formula	symmetry	system	method	energy of formation [eV/atom]	experiment
VSbO5	C2/c, monoclinic	-	r2SCAN+U	-1.94	-
Sr9In2As6Te3	Aem2	-	r2SCAN+rVV10	-1.42	-
Ga13In2Ni12Hf	I-4m2, tetragonal	-	r2SCAN+rVV10	-0.34	-
CsCl-type CsBr	Pm-3m	-	r2SCAN+rVV10	-2.06	formation enthalpy -405.6 kJ/mol (single crystal, 298.15 K)
GaCoNb4	P4/mcc, tetragonal	-	revTPSS	-0.24	-
Mg8PtCd7Si16P32	P-4	-	r2SCANh	-0.42	-
Nb4Si2S8Cl3F3	R3m, rhombohedral	-	vdW-DF3-opt2	-1.54	-
YSc5N6	C2/m	-	r2SCAN	-2.10	-
ThCaSi2	C2/c, monoclinic	-	r2SCAN	-0.60	-
AlRuFe6Zr4	P-3m1, trigonal	-	r2SCAN	-0.29	-
MnP-type FeAs	Pnma	-	r2SCAN	-0.10	formation enthalpy -43.51 kJ/mol (westerveldite, 298.15 K)
Bi2SbAsO8	P-1, triclinic	-	HSE06	-1.23	-
Cu16Zn8GeSi8Te15S16	P1	-	r2SCANh	-0.43	-
Mg2GaF7	P42/mnm	-	r2SCAN	-3.44	-
Ti2Mo2Rh2C2N	P63mc	no spin	r2SCAN	-0.75	-
Al8Sr3Ba	Pmm2, orthorhombic	-	r2SCAN	-0.29	-
Al2Ti8N7	R-3m	-	r2SCAN	-1.67	-
KNa2Cu2AgP2	P-3m1	-	r2SCAN	-0.41	-
RhMn3La2P4	P-4m2, tetragonal	-	r2SCAN	-1.07	-
W4Mn2K3Cs9O24	P-1, triclinic	-	r2SCAN+U	-2.11	-
cubic Gd2Ge2O7	-	-	HSE06	-2.62	-
HfCoCa3O6	C2/c, monoclinic	-	r2SCAN+U+rVV10	-3.01	-
As2Te2S	R-3m, rhombohedral	-	r2SCAN+rVV10	-0.04	-
PtK2Te2	Immm, orthorhombic	-	r2SCAN+rVV10	-0.93	-
NbTaS4	P-6m2, hexagonal	-	r2SCAN+rVV10	-1.22	-
Ba3SiO5	I4/mcm	-	r2SCAN+rVV10	-3.23	-
IrLi2O3	C2/m, monoclinic	-	r2SCAN	-1.54	-
Zr4CsN5	R-3m, rhombohedral	-	r2SCAN	-1.62	-
AlYN2	Pnma, orthorhombic	-	r2SCAN	-1.66	-
TcSn30TlSe32	P1, triclinic	-	r2SCAN+rVV10	-0.45	-
Sn8In7Sc5	I4/m, tetragonal	-	r2SCAN	-0.32	-
Pt9Ni3Ti3Sc	P4/mmm, tetragonal	-	r2SCAN	-0.91	-